bare Ni(111), ordered monolayer of C6H6O (R-OH → RO* + ½ H2, R = phenyl), 4.81 molecules per nm², 2 per cell / optB88-vdW on rev-vdW-DF2 geometries (remark: not checked against measurements) / ΔE$_{rxn}$ per molecule (vs uncoated surface + gas, negative if favourable): -0.99 eV
bare Ir(111) substrate, ordered monolayer of the amine C6H7N (R-NH2 → RNH2*, R = phenyl), Γ = 3.93 molecules nm⁻², 2/cell / r2SCAN+rVV10 on rev-vdW-DF2 geometries (remark: not checked against measurements; a thicker slab probably binds a little more strongly) / ΔE$_{rxn}$ per molecule (vs uncoated surface + gas, negative if favourable): -1.42 eV
clean anatase TiO$_{2}$(101) surface, ordered monolayer of the sulfonic acid C10H5F17O3S (R-SO3H → RSO3* + H*, R = 1H,1H,2H,2H-perfluorodecyl, H* on a surface anion), Γ = 2.07 molecules nm⁻², 2/cell / r2SCAN+rVV10 on rev-vdW-DF2 geometries (remark: not checked against measurements) / ΔE$_{rxn}$ per molecule (vs uncoated surface + gas, negative if favourable): -2.79 eV
bare Ta(110) substrate, ordered monolayer of the phosphonic acid C4H11O3P (R-PO(OH)2 → RPO3* + H2, R = butyl), Γ = 4.35 molecules nm⁻², 1/cell / BEEF-vdW on rev-vdW-DF2 geometries (remark: not checked against measurements) / ΔE$_{rxn}$ per molecule (vs uncoated surface + gas, negative if favourable): -3.78 eV / φ (uncoated substrate): 5.01 eV